Calculated properties

Formula & Case & Method & Remark & Result \\
\hline
alpha-cristobalite SiO$_2$ (101) surface carrying 4.9 × 10¹⁴ single silanols/cm² & band of the O-H stretch of hydrogen-bonded OH bonded to Si (the higher in wavenumber of 2 such; one mode per cell) at the reacting site after the step O-Ru(C5H5)(CO)2* + H2O → O-Ru(OH)(CO)2* + CpH (earlier: RuCpEt(CO)2 binds at O-H and loses Et as C2H6), cell area 1.6 nm² & r2SCAN+rVV10 & such values missed their lab check in r2SCAN+rVV10; the product may have lower forms & harmonic vibrational wavenumber ν̃ 3629 cm-1; harmonic frequency with H replaced by D 2644 cm-1 \\
OH-covered monoclinic HfO$_2$($\bar{1}$11) (2.3 terminal OH nm⁻², 2.3 bridging OH nm⁻²) & band of the O-H stretch of OH bonded to Hf (one mode per cell) at the reacting site before the step OH* + MeSO3H → O3SMe* + H2O, cell area 1.3 nm² & rev-vdW-DF2 & such values missed their lab check in r2SCAN+rVV10 & harmonic vibrational wavenumber ν̃ 3684 cm-1 \\
amorphous InGaZnO$_4$ slab bearing 6.9 OH per square nanometer of surface & loss peak (mostly the Si-H stretch of SiH2 bonded to N and O; the lower in wavenumber of 2 such) in the infrared difference spectrum (after less before, reacting groups only, field normal to the surface, 20 cm-1 line width) of the step O-H* + O-SiH2(NHtBu)* → (O)2SiH2* + tBuNH2 (earlier: SiH2(NHtBu)2 binds at O-H and loses NHtBu as tBuNH2), cell area 1.2 nm² & r2SCAN+rVV10 & such values missed their lab check in r2SCAN+rVV10; one small patch, and a learned potential made the glass; the product may have lower forms & harmonic vibrational wavenumber ν̃ 2156 cm-1 \\
clean β-Si$_3$N$_4$(0001) surface & band of the rock of CH3 bonded to Si (the 2nd highest in wavenumber of 3 such; 3 modes per cell) at the reacting site after the step SiMe3(NMe2) → SiMe3* + NMe2*, cell area 1.5 nm² & PBEsol & such values missed their lab check in r2SCAN+rVV10; the product may have lower forms & intensity-weighted average harmonic wavenumber 781 cm-1 \\
Si(100)-(2×1), with one H on each dimer atom & band of the Si-H stretch of SiH bonded to three Si (the 3rd highest in wavenumber of 3 such; one mode per cell) at the reacting site after the step Si-H* + Ir(acac)3 → Si-Ir(acac)2* + Hacac, 1.2 nm² cell & rev-vdW-DF2 & the product may have lower forms & harmonic vibrational wavenumber ν̃ 2049 cm-1 \\
hydroxylated alpha-Al$_2$O$_3$ (0001) carrying 15.3 × 10¹⁴ bridging OH/cm² & gain peak (mostly the C-H stretch of CH2 bonded to two C) in the infrared difference spectrum (after less before, reacting groups only, field normal to the surface, 20 cm-1 line width) of the step Ru(chd)(CO)3 → Ru(chd)(CO)2* + CO (chd = 1,3-cyclohexadiene), cell area 1.4 nm² & r2SCAN+rVV10 & such values missed their lab check in r2SCAN+rVV10; the product may have lower forms & harmonic vibrational wavenumber ν̃ 3041 cm-1 \\
bare Ru(0001) & band of the symmetric C-H stretch of CH3 bonded to Al (one mode per cell) at the reacting site before the step AlMe2* → AlMe* + Me* (earlier: AlMe3 monomer dissociates at its bond to Me), 1.0 nm² cell & rev-vdW-DF2 & such values missed their lab check in r2SCAN+rVV10; one Me had left the Al atom beforehand, which the equation doesn't show; other bonds also changed, which the equation doesn't show & harmonic vibrational wavenumber ν̃ 2925 cm-1 \\
Si0.5Ge0.5(100), with OH on each dimer's Si and H on its Ge, on alternate sides of the row & band of the O-H stretch of weakly hydrogen-bonded OH bonded to Si (2 modes per cell) at the reacting site after the step O-H* + HfCl4 → O-HfCl3* + HCl, 1.2 nm² cell & PBEsol & one random arrangement of the alloy; the product may have lower forms & intensity-weighted average harmonic wavenumber 3616 cm-1 \\